First-principles data

PBEsol on HSE06 geometries predicts that Lu on Hf's site in HfO2 in Pca21 (charge 0, spin 1/2, about C1 symmetry, nucleus: Hf with 7 O at 2.05 to 2.20 Å, 3.17 Å from the atom with the most spin) (remark: a lower, rearranged state exists; the defect's images may have set the spin's place; the electron may be partly the host's own; the isotropic part lacks core polarization) has an A_iso(¹⁷⁷Hf) of -6.72 MHz and an axial part (A∥ − A_iso)/2 of the ¹⁷⁷Hf hyperfine tensor of -0.16 MHz.